Simulation summary

monoclinic ZrO2, Cl–F complex (Cl_O–F_O), charge -1, spin 1/2, on the O site with 3 Zr at a mean 2.09 Å and the O site with 3 Zr at a mean 2.09 Å, about C1 symmetry, nucleus: Zr with 7 O at 2.06 to 2.29 Å, 3.26 Å from the atom with the most spin / hybrid DFT (HSE06) (remark: hardly checked against measurements for such a metal; this charge is never the stable one; much of the isotropic part may be the PAW potential's error; the isotropic part is numerically unsure by about 3 MHz; the orbital term is left out, and may be large; the isotropic part lacks core polarization) / isotropic ⁹¹Zr hyperfine coupling a: 16.2 MHz
HfZrO4 in Pc, Y on Zr's site next to interstitial H, polar orthorhombic phase, Hf and Zr in alternate (001) planes, charge -1, spin 1/2, about C1 symmetry, nucleus: Zr with 7 O at 2.05 to 2.25 Å, 3.53 Å from the atom with the most spin / hybrid DFT (HSE06) (remark: hardly checked against measurements for such a metal; this charge is never the stable one; much of the isotropic part may be the PAW potential's error; the isotropic part is numerically unsure by about 3 MHz; the orbital term is left out, and may be large; the isotropic part lacks core polarization) / isotropic ⁹¹Zr hyperfine coupling a: -11.5 MHz